Simulation summary

Q: What does DFT-r2SCAN give for TiRu3 (Imm2)?
A: The DOS near EF (about ±0.2 eV) is 0.926 states/eV per atom and the average Fermi velocity is 3.836 10⁵ m/s.

Task: estimate the LAK result for MoN (molybdenum mononitride) (#62).
Answer: DOS near EF (about ±0.2 eV) 0.349 states/eV per atom

Task: estimate the r2SCAN+D3(BJ) result for As₂Se₅ (arsenic pentaselenide) (#12) (on the lattice of As2Te5).
Answer: DOS near EF (about ±0.2 eV) 0.309 states/eV per atom

Task: estimate the DFT-HSE06 result for ZrNbSi₂Sb₂ (#99).
Answer: DOS near EF (about ±0.2 eV) 0.206 states/eV per atom